Calculated properties

When Ti-site Ag in N1 Ti1 in Fm-3m, cubic (chemical potentials bounded by the elemental phases or spontaneous vacancy formation, competing compounds not considered) is calculated with PBEsol on r2SCAN geometries (remark: not checked against measurements), the solution energy (Ti-rich, Ag from bulk Ag) is 5.84 eV and the solution energy (N-rich, Ag from bulk Ag) is 3.30 eV.
We ran PBE0-D3(BJ) on r2SCAN+rVV10 geometries on one H2O molecule in phosphorus-doped oxide (PSG) with 1 P per 8 Si (Si32P4O74 cell) (most favorable site in one cell, center to nearest glass atom 2.16 Å before insertion, shortest contact after insertion 1.70 Å for H–O) (remark: not checked against measurements; the glass is a bond-switching model) and found that its solution energy (from the free gas, negative if bound) is -0.46 eV.